1. 4H-SiC, Se_C center, 4H polytype, charge +1, spin 1/2, on the hexagonal site of C, about Cs symmetry, nucleus: C with 4 Si at 1.87 to 1.89 Å, 3.17 Å from the atom with the most spin: DFT-HSE06 (remark: rough, as it's sensitive to the k-mesh) isotropic ¹³C hyperfine coupling constant 19.5 MHz, ¹³C anisotropic hyperfine parameter b (A∥ = a + 2b) 1.42 MHz
2. diamond (C), Ge_C-Va_C pair, charge -1, spin 1/2, about C2h symmetry, nucleus: C with 4 C at 1.52 to 1.56 Å, 1.52 Å from the atom with the most spin, mean of 4 alike: DFT-HSE06 isotropic ¹³C hyperfine coupling constant -7.41 MHz, ¹³C anisotropic hyperfine parameter b (A∥ = a + 2b) 1.56 MHz, Voronoi atomic spin population ρ 0.005 electrons, Ns↑ − Ns↓ in the atom's PAW sphere -0.001 electrons, p-projected spin magnetization within the atom's PAW sphere 0.003 electrons